DFT results

Formula & Symmetry & Case & Method & Remark & Result \\
\hline
monoclinic Ag$_{2}$HgGeTeS$_{3}$ & Cm, #8 & electrons in the conduction band & HSE06+SOC & - & Seebeck coefficient at 300 K (doping 1e+18 per cm³) -252 μV/K; Seebeck coefficient at 300 K (doping 1e+19 per cm³) -93 μV/K; Seebeck coefficient at 300 K (doping 1e+20 per cm³) -27 μV/K \\
rhombohedral SnSb$_{2}$Te$_{4}$ & R$\bar{3}$m, #166 & electrons in the conduction band & HSE06+SOC & - & Seebeck coefficient at 300 K (doping 1e+18 per cm³) -229 μV/K; Seebeck coefficient at 300 K (doping 1e+19 per cm³) -120 μV/K; Seebeck coefficient at 300 K (doping 1e+20 per cm³) -47 μV/K \\
orthorhombic K$_{3}$LiP$_{2}$O$_{7}$ & C222$_{1}$, #20 & electrons in the conduction band & r2SCAN+SOC & - & Seebeck coefficient at 300 K (doping 1e+18 per cm³) -409 μV/K; Seebeck coefficient at 300 K (doping 1e+19 per cm³) -217 μV/K; Seebeck coefficient at 300 K (doping 1e+20 per cm³) -71 μV/K \\
tetragonal cesium cadmium chloride Cs$_{3}$CdCl$_{5}$ & I4/mcm, #140 & electrons in the conduction band & HSE06+SOC & - & Seebeck coefficient at 300 K (doping 1e+18 per cm³) -408 μV/K; Seebeck coefficient at 300 K (doping 1e+19 per cm³) -217 μV/K; Seebeck coefficient at 300 K (doping 1e+20 per cm³) -71 μV/K \\
monoclinic Al(SO$_{4}$)(OH) & C2/c, #15 & electrons in the conduction band & HSE06+SOC & - & Seebeck coefficient at 300 K (doping 1e+18 per cm³) -399 μV/K; Seebeck coefficient at 300 K (doping 1e+19 per cm³) -209 μV/K; Seebeck coefficient at 300 K (doping 1e+20 per cm³) -66 μV/K \\
tetragonal magnesium cadmium telluride MgCdTe$_{2}$ & P$\bar{4}$m2, #115 & p-type conduction & HSE06+SOC & - & Seebeck coefficient at 300 K (doping 1e+18 per cm³) 502 μV/K; Seebeck coefficient at 300 K (doping 1e+19 per cm³) 308 μV/K; Seebeck coefficient at 300 K (doping 1e+20 per cm³) 135 μV/K; Seebeck coefficient at 300 K (doping 1e+21 per cm³) 39 μV/K \\
tetragonal copper indium gallium telluride Cu$_{2}$InGaTe$_{4}$ & I$\bar{4}$, #82 & electrons in the conduction band & HSE06+SOC & - & Seebeck coefficient at 300 K (doping 1e+18 per cm³) -203 μV/K; Seebeck coefficient at 300 K (doping 1e+19 per cm³) -91 μV/K; Seebeck coefficient at 300 K (doping 1e+20 per cm³) -74 μV/K \\
Pb2Te3 & C2/c & holes & HSE06+SOC & - & Seebeck coefficient at 300 K (doping 1e+18 per cm³) 486 μV/K; Seebeck coefficient at 300 K (doping 1e+19 per cm³) 300 μV/K; Seebeck coefficient at 300 K (doping 1e+20 per cm³) 141 μV/K; Seebeck coefficient at 300 K (doping 1e+21 per cm³) 37 μV/K \\
monoclinic LaSbO$_{4}$ (lanthanum orthoantimonate) & P2$_{1}$/c, #14 & p-type conduction & HSE06+SOC & - & Seebeck coefficient at 300 K (doping 1e+18 per cm³) 620 μV/K; Seebeck coefficient at 300 K (doping 1e+19 per cm³) 424 μV/K; Seebeck coefficient at 300 K (doping 1e+20 per cm³) 246 μV/K; Seebeck coefficient at 300 K (doping 1e+21 per cm³) 129 μV/K \\
α-tin & Fd$\bar{3}$m, #227 & p-type conduction & r2SCAN+SOC & The undoped crystal's own electrons and holes change the coefficient by 10 μV/K or more up to 10¹⁹ per cm³ at 300 K, up to 10²⁰ at 600 K and up to 10²⁰ at 900 K, and the second set's often at heavier doping and lower temperature too. Those values, of which some even have their sign reversed, hang on the overlap, and on giving electrons and holes the same relaxation time. r2SCAN can close a real gap. HSE06 gives these bands no gap & Seebeck coefficient at 300 K (doping 1e+18 per cm³) -67 μV/K; Seebeck coefficient at 300 K (doping 1e+19 per cm³) -60 μV/K; Seebeck coefficient at 300 K (doping 1e+20 per cm³) 45 μV/K \\
rhombohedral magnesium gallium titanium oxide MgGa$_{2}$TiO$_{6}$ & R3, #146 & p-type conduction & r2SCAN+SOC & - & Seebeck coefficient at 300 K (doping 1e+18 per cm³) 733 μV/K; Seebeck coefficient at 300 K (doping 1e+19 per cm³) 535 μV/K; Seebeck coefficient at 300 K (doping 1e+20 per cm³) 345 μV/K; Seebeck coefficient at 300 K (doping 1e+21 per cm³) 190 μV/K \\
trigonal calcium aluminum germanide CaAl$_{2}$Ge$_{2}$ & P$\bar{3}$m1, #164 & electrons in the conduction band & r2SCAN+SOC & The undoped crystal's own electrons and holes change the coefficient by 10 μV/K or more up to 10²⁰ per cm³ at 300 K, up to 10²⁰ at 600 K and up to 10²⁰ at 900 K, and the second set's often at heavier doping and lower temperature too. Those values hang on the overlap, and on giving electrons and holes the same relaxation time. r2SCAN can close a real gap. HSE06 gives these bands no gap & Seebeck coefficient at 300 K (doping 1e+18 per cm³) -50 μV/K; Seebeck coefficient at 300 K (doping 1e+19 per cm³) -52 μV/K; Seebeck coefficient at 300 K (doping 1e+20 per cm³) -59 μV/K; Seebeck coefficient at 300 K (doping 1e+21 per cm³) -29 μV/K \\
tetragonal zinc beryllium sulfide ZnBeS$_{2}$ & I$\bar{4}$2d, #122 & electrons in the conduction band & r2SCAN+SOC & - & Seebeck coefficient at 300 K (doping 1e+18 per cm³) -385 μV/K; Seebeck coefficient at 300 K (doping 1e+19 per cm³) -196 μV/K; Seebeck coefficient at 300 K (doping 1e+20 per cm³) -65 μV/K; Seebeck coefficient at 300 K (doping 1e+21 per cm³) -34 μV/K \\
MgAl2H8 & P-3m1 & holes & HSE06+SOC & - & Seebeck coefficient at 300 K (doping 1e+18 per cm³) 686 μV/K; Seebeck coefficient at 300 K (doping 1e+19 per cm³) 488 μV/K; Seebeck coefficient at 300 K (doping 1e+20 per cm³) 292 μV/K; Seebeck coefficient at 300 K (doping 1e+21 per cm³) 124 μV/K \\
rhombohedral GeP$_{2}$S$_{6}$ & R3, #146 & electrons in the conduction band & r2SCAN+SOC & The undoped crystal's own electrons and holes change the coefficient by 10 μV/K or more up to 10¹⁸ per cm³ at 900 K, and the second set's often at heavier doping and lower temperature too. Those values hang on the gap, and on giving electrons and holes the same relaxation time. r2SCAN usually makes a gap too narrow. HSE06 gives these bands a gap of 1.79 eV & Seebeck coefficient at 300 K (doping 1e+18 per cm³) -422 μV/K; Seebeck coefficient at 300 K (doping 1e+19 per cm³) -245 μV/K; Seebeck coefficient at 300 K (doping 1e+20 per cm³) -163 μV/K; Seebeck coefficient at 300 K (doping 1e+21 per cm³) -78 μV/K \\
CuIn2AsTe2 & I-4m2 & electrons & HSE06+SOC & - & Seebeck coefficient at 300 K (doping 1e+18 per cm³) -137 μV/K; Seebeck coefficient at 300 K (doping 1e+19 per cm³) -46 μV/K \\
orthorhombic TeSO$_{4}$ & Ima2, #46 & p-type conduction & HSE06+SOC & - & Seebeck coefficient at 300 K (doping 1e+18 per cm³) 722 μV/K; Seebeck coefficient at 300 K (doping 1e+19 per cm³) 524 μV/K; Seebeck coefficient at 300 K (doping 1e+20 per cm³) 327 μV/K; Seebeck coefficient at 300 K (doping 1e+21 per cm³) 135 μV/K \\
AgBSe2 & C2/c & holes & r2SCAN+SOC & - & Seebeck coefficient at 300 K (doping 1e+18 per cm³) 530 μV/K; Seebeck coefficient at 300 K (doping 1e+19 per cm³) 334 μV/K; Seebeck coefficient at 300 K (doping 1e+20 per cm³) 157 μV/K; Seebeck coefficient at 300 K (doping 1e+21 per cm³) 35 μV/K \\
trigonal As$_{2}$Se$_{3}$ (arsenic selenide) & P$\bar{3}$m1, #164 & electrons in the conduction band & r2SCAN+SOC & The undoped crystal's own electrons and holes change the coefficient by 10 μV/K or more up to 10¹⁸ per cm³ at 600 K and up to 10¹⁹ at 900 K, and the second set's often at heavier doping and lower temperature too. Those values hang on the gap, and on giving electrons and holes the same relaxation time. r2SCAN usually makes a gap too narrow. HSE06 gives these bands a gap of 0.83 eV & Seebeck coefficient at 300 K (doping 1e+18 per cm³) -401 μV/K; Seebeck coefficient at 300 K (doping 1e+19 per cm³) -231 μV/K; Seebeck coefficient at 300 K (doping 1e+20 per cm³) -95 μV/K; Seebeck coefficient at 300 K (doping 1e+21 per cm³) -45 μV/K \\
trigonal Bi$_{2}$O$_{2}$S (bismuth oxysulfide) & P$\bar{3}$m1, #164 & p-type conduction & r2SCAN+SOC & - & Seebeck coefficient at 300 K (doping 1e+18 per cm³) 627 μV/K; Seebeck coefficient at 300 K (doping 1e+19 per cm³) 431 μV/K; Seebeck coefficient at 300 K (doping 1e+20 per cm³) 250 μV/K; Seebeck coefficient at 300 K (doping 1e+21 per cm³) 100 μV/K \\
triclinic ZnInAlTe$_{3}$Se & P1, #1 & electrons in the conduction band & HSE06+SOC & - & Seebeck coefficient at 300 K (doping 1e+18 per cm³) -430 μV/K; Seebeck coefficient at 300 K (doping 1e+19 per cm³) -244 μV/K; Seebeck coefficient at 300 K (doping 1e+20 per cm³) -104 μV/K; Seebeck coefficient at 300 K (doping 1e+21 per cm³) -30 μV/K \\
orthorhombic PbSO$_{4}$ (lead(II) sulfate) & Pnma, #62 & electrons in the conduction band & r2SCAN+SOC & - & Seebeck coefficient at 300 K (doping 1e+18 per cm³) -687 μV/K; Seebeck coefficient at 300 K (doping 1e+19 per cm³) -489 μV/K; Seebeck coefficient at 300 K (doping 1e+20 per cm³) -294 μV/K; Seebeck coefficient at 300 K (doping 1e+21 per cm³) -116 μV/K \\
hexagonal LiMnO$_{4}$·3H$_{2}$O & P6$_{3}$mc, #186 & p-type conduction & r2SCAN+SOC & The holes are so heavy that they may hop rather than move in bands, which the calculation assumes & Seebeck coefficient at 300 K (doping 1e+18 per cm³) 864 μV/K; Seebeck coefficient at 300 K (doping 1e+19 per cm³) 666 μV/K; Seebeck coefficient at 300 K (doping 1e+20 per cm³) 467 μV/K; Seebeck coefficient at 300 K (doping 1e+21 per cm³) 266 μV/K \\
AgAl3As2Te2 & P-4m2 & electrons & HSE06+SOC & - & Seebeck coefficient at 300 K (doping 1e+18 per cm³) -435 μV/K; Seebeck coefficient at 300 K (doping 1e+19 per cm³) -239 μV/K; Seebeck coefficient at 300 K (doping 1e+20 per cm³) -66 μV/K; Seebeck coefficient at 300 K (doping 1e+21 per cm³) -41 μV/K \\
rhombohedral rubidium neodymium oxide RbNdO$_{2}$ & R$\bar{3}$m, #166 & p-type conduction & HSE06 hybrid DFT & - & Seebeck coefficient at 300 K (doping 1e+18 per cm³) 819 μV/K; Seebeck coefficient at 300 K (doping 1e+19 per cm³) 621 μV/K; Seebeck coefficient at 300 K (doping 1e+20 per cm³) 424 μV/K; Seebeck coefficient at 300 K (doping 1e+21 per cm³) 234 μV/K \\
orthorhombic SrAlO(BO$_{3}$) & Pccn, #56 & electrons in the conduction band & HSE06+SOC & - & Seebeck coefficient at 300 K (doping 1e+18 per cm³) -405 μV/K; Seebeck coefficient at 300 K (doping 1e+19 per cm³) -214 μV/K; Seebeck coefficient at 300 K (doping 1e+20 per cm³) -71 μV/K \\
tetragonal LuOI (lutetium oxyiodide) & P4/nmm, #129 & p-type conduction & HSE06+SOC & - & Seebeck coefficient at 300 K (doping 1e+18 per cm³) 577 μV/K; Seebeck coefficient at 300 K (doping 1e+19 per cm³) 390 μV/K; Seebeck coefficient at 300 K (doping 1e+20 per cm³) 249 μV/K; Seebeck coefficient at 300 K (doping 1e+21 per cm³) 111 μV/K \\
trigonal barium scandium molybdenum oxide Ba$_{3}$Sc$_{2}$MoO$_{9}$ & P$\bar{3}$m1, #164 & electrons in the conduction band & r2SCAN+SOC & - & Seebeck coefficient at 300 K (doping 1e+18 per cm³) -693 μV/K; Seebeck coefficient at 300 K (doping 1e+19 per cm³) -495 μV/K; Seebeck coefficient at 300 K (doping 1e+20 per cm³) -299 μV/K; Seebeck coefficient at 300 K (doping 1e+21 per cm³) -118 μV/K \\
trigonal lithium samarium copper phosphide LiSmCu$_{2}$P$_{2}$ & P$\bar{3}$m1, #164 & electrons in the conduction band & r2SCAN+SOC & The undoped crystal's own electrons and holes change the coefficient by 10 μV/K or more up to 10²⁰ per cm³ at 300 K, up to 10²¹ at 600 K and up to 10²¹ at 900 K, and the second set's often at heavier doping and lower temperature too. Those values hang on the overlap, and on giving electrons and holes the same relaxation time. r2SCAN can close a real gap. In the DFT code and without spin-orbit coupling, HSE06 gives these bands no gap & Seebeck coefficient at 300 K (doping 1e+18 per cm³) -4 μV/K; Seebeck coefficient at 300 K (doping 1e+19 per cm³) -4 μV/K; Seebeck coefficient at 300 K (doping 1e+20 per cm³) -5 μV/K; Seebeck coefficient at 300 K (doping 1e+21 per cm³) -9 μV/K \\
hexagonal RbZnF3 & P63/mmc & holes & HSE06+SOC & The holes are so heavy that they may hop rather than move in bands, which the calculation assumes & Seebeck coefficient at 300 K (doping 1e+18 per cm³) 812 μV/K; Seebeck coefficient at 300 K (doping 1e+19 per cm³) 614 μV/K; Seebeck coefficient at 300 K (doping 1e+20 per cm³) 416 μV/K; Seebeck coefficient at 300 K (doping 1e+21 per cm³) 216 μV/K \\
monoclinic AuTeI & P2$_{1}$/c, #14 & p-type conduction & r2SCAN+SOC & The undoped crystal's own electrons and holes change the coefficient by 10 μV/K or more up to 10¹⁸ per cm³ at 600 K and up to 10¹⁹ at 900 K, and the second set's often at heavier doping and lower temperature too. Those values hang on the gap, and on giving electrons and holes the same relaxation time. r2SCAN usually makes a gap too narrow. HSE06 gives these bands a gap of 1.15 eV & Seebeck coefficient at 300 K (doping 1e+18 per cm³) 568 μV/K; Seebeck coefficient at 300 K (doping 1e+19 per cm³) 370 μV/K; Seebeck coefficient at 300 K (doping 1e+20 per cm³) 184 μV/K; Seebeck coefficient at 300 K (doping 1e+21 per cm³) 74 μV/K \\
tetragonal Hf$_{3}$GeO$_{8}$ & I$\bar{4}$2m, #121 & electrons in the conduction band & r2SCAN+SOC & - & Seebeck coefficient at 300 K (doping 1e+18 per cm³) -668 μV/K; Seebeck coefficient at 300 K (doping 1e+19 per cm³) -471 μV/K; Seebeck coefficient at 300 K (doping 1e+20 per cm³) -280 μV/K; Seebeck coefficient at 300 K (doping 1e+21 per cm³) -124 μV/K \\